MACE-MPA-0 (machine-learned potential) gives AlCuNi [No. 156] (remark: without LO-TO splitting) a highest zone-center phonon frequency of 310 cm-1.
SevenNet-0 (machine-learned potential) predicts that LaY [P3m1] (remark: without LO-TO splitting) has a highest zone-center phonon frequency of 89 cm-1.
PET-MAD-S 1.6 (machine-learned potential) gives ordered Zr₀.₅Ti₀.₅Si [No. 31] (remark: without LO-TO splitting) a highest zone-center phonon frequency of 418 cm-1.
PET-OMat-S (machine-learned potential) predicts that MnFe2Ni [Pmmm] (remark: without LO-TO splitting) has a highest zone-center phonon frequency of 268 cm-1.
PET-OMAD-S+D3(BJ) (machine-learned potential) gives Sb₂Te₃ (antimony tritelluride) [No. 62] (remark: without LO-TO splitting) a highest zone-center phonon frequency of 161 cm-1. Experimentally, Sb2Te3 (rhombohedral) has a highest zone-centre phonon of 165 cm⁻¹ (A1g mode).
PET-OMat-S (machine-learned potential) gives Li3InGa [R3m] (remark: without LO-TO splitting) a highest zone-center phonon frequency of 366 cm-1.
PET-OMAD-S (machine-learned potential) predicts that ordered In₀.₂₅Ga₀.₇₅As₀.₇₅Sb₀.₂₅ [No. 8] (remark: without LO-TO splitting) has a highest zone-center phonon frequency of 253 cm-1.
GGA-PBE predicts that ordered LiTa₀.₅Nb₀.₅O₃ [No. 148] (remark: without LO-TO splitting) has a highest zone-center phonon frequency of 868 cm-1.
SevenNet-0 (machine-learned potential) gives RbAlO₂ (rubidium aluminate) [No. 33] (remark: without LO-TO splitting) a highest zone-center phonon frequency of 889 cm-1.
PET-MAD-S 1.6 (machine-learned potential) gives Ca₂BaF₆ [No. 71] (remark: without LO-TO splitting) a highest zone-center phonon frequency of 367 cm-1.
MACE-MPA-0 (machine-learned potential) predicts that ScBS₃ [No. 119] (remark: without LO-TO splitting) has a highest zone-center phonon frequency of 579 cm-1.
PET-OMat-S (machine-learned potential) gives VNbC2 [P-6m2] (remark: without LO-TO splitting) a highest zone-center phonon frequency of 672 cm-1.
MACE-MPA-0 (machine-learned potential) predicts that ordered SrHf₀.₅Ti₀.₅O₃ [No. 87] (remark: without LO-TO splitting) has a highest zone-center phonon frequency of 795 cm-1.
PET-OMAD-S (machine-learned potential) predicts that NbMoN2 [P-6m2] (remark: without LO-TO splitting) has a highest zone-center phonon frequency of 617 cm-1.
GGA-PBEsol predicts that ordered GeS₀.₂₅Se₀.₂₅Te₀.₅ [No. 8] (remark: without LO-TO splitting) has a highest zone-center phonon frequency of 237 cm-1.
SevenNet-0 (machine-learned potential) gives Ga₉Ta₂Zr [No. 12] (remark: without LO-TO splitting) a highest zone-center phonon frequency of 238 cm-1.
PET-OMat-S (machine-learned potential) predicts that ordered Cd₀.₄Zn₀.₆S₀.₈Te₀.₂ [No. 160] (remark: without LO-TO splitting) has a highest zone-center phonon frequency of 317 cm-1.
PET-MAD-S 1.6+D3(BJ) (machine-learned potential) predicts that CaSr₂F₆ [No. 164] (remark: without LO-TO splitting) has a highest zone-center phonon frequency of 378 cm-1.
LDA predicts that ZnSnAs₂ (zinc tin diarsenide) [No. 156] (remark: without LO-TO splitting) has a highest zone-center phonon frequency of 258 cm-1.
PET-OMat-S+D3(BJ) (machine-learned potential) predicts that GaAl2As2Sb [P3m1] (remark: without LO-TO splitting) has a highest zone-center phonon frequency of 368 cm-1.
PET-OMAD-S (machine-learned potential) predicts that MoZrTe₈ [No. 89] (remark: without LO-TO splitting) has a highest zone-center phonon frequency of 217 cm-1.
PET-OMAD-S (machine-learned potential) gives BiInBa₂ [No. 38] (remark: without LO-TO splitting) a highest zone-center phonon frequency of 109 cm-1.
PET-MAD-S 1.6 (machine-learned potential) predicts that HgCd₂SeTe₂ [No. 156] (remark: without LO-TO splitting) has a highest zone-center phonon frequency of 171 cm-1.
SevenNet-l3i5 (machine-learned potential) gives AlInMgO₄ [No. 160] (remark: without LO-TO splitting) a highest zone-center phonon frequency of 670 cm-1.